Simulation summary

Task: estimate the PBEsol result for MgCd$_{2}$F$_{6}$ (magnesium cadmium fluoride) (P$\bar{3}$1m) (cell parameters taken from MgZn$_{2}$F$_{6}$).
Answer: elastic constant C33 174.0 GPa, elastic constant C44 58.32 GPa, Poisson's ratio (Hill average) 0.439, longitudinal speed of sound in a polycrystal 5.851 km/s, transverse speed of sound in a polycrystal 1.928 km/s and elastic Debye temperature 292.1 K

Q: What does HSE06 give for Nb4Mn (I4/m)?
A: The elastic constant C33 is 300.1 GPa, the elastic constant C44 is 47.47 GPa, the Poisson's ratio (Hill average) is 0.402, the longitudinal speed of sound in a polycrystal is 5.373 km/s, the transverse speed of sound in a polycrystal is 2.180 km/s and the elastic Debye temperature is 289.0 K.

Q: What does LDA+SOC give for KLaCl4 (P4/mmm)?
A: The elastic constant C33 is 48.02 GPa, the elastic constant C44 is 11.06 GPa, the Poisson's ratio (Hill average) is 0.305, the longitudinal speed of sound in a polycrystal is 4.177 km/s, the transverse speed of sound in a polycrystal is 2.212 km/s and the elastic Debye temperature is 246.3 K.

Task: estimate the r2SCAN result for chromium diphosphide (P$\bar{6}$m2).
Answer: elastic constant C33 495.1 GPa, elastic constant C44 103.3 GPa, Poisson's ratio (Hill average) 0.266, longitudinal speed of sound in a polycrystal 7.632 km/s, transverse speed of sound in a polycrystal 4.307 km/s and elastic Debye temperature 586.6 K

Q: What does PBEsol give for Ge$_{2}$MgSSe$_{2}$ (P$\bar{3}$m1)?
A: The elastic constant C33 is 106.2 GPa, the elastic constant C44 is 50.89 GPa, the Poisson's ratio (Hill average) is 0.245, the longitudinal speed of sound in a polycrystal is 5.056 km/s, the transverse speed of sound in a polycrystal is 2.939 km/s and the elastic Debye temperature is 354.8 K.

Task: estimate the PBEsol result for Pt$_{4}$Mg$_{3}$Al intermetallic (I4/mmm).
Answer: elastic constant C33 206.7 GPa, elastic constant C44 89.15 GPa, Poisson's ratio (Hill average) 0.280, longitudinal speed of sound in a polycrystal 4.588 km/s, transverse speed of sound in a polycrystal 2.535 km/s and elastic Debye temperature 340.9 K

Task: estimate the r2SCAN result for AlInPSb (P$\bar{4}$m2) (cell parameters taken from GaAlPSb).
Answer: elastic constant C33 121.5 GPa, elastic constant C44 37.10 GPa, Poisson's ratio (Hill average) 0.356, longitudinal speed of sound in a polycrystal 5.245 km/s, transverse speed of sound in a polycrystal 2.481 km/s and elastic Debye temperature 286.1 K

Task: estimate the r2SCAN result for AlAs$_{7}$B$_{6}$ (R3).
Answer: elastic constant C33 300.3 GPa, elastic constant C44 100.5 GPa, Poisson's ratio (Hill average) 0.164, Vickers hardness (empirical estimate) 16.55 GPa, longitudinal speed of sound in a polycrystal 7.452 km/s and transverse speed of sound in a polycrystal 4.725 km/s